We ran HSE06 hybrid DFT on RbH2PO3S (space group Cm) and found that its average Rb-site bond length (5 nearest neighbors) is 3.134 angstrom.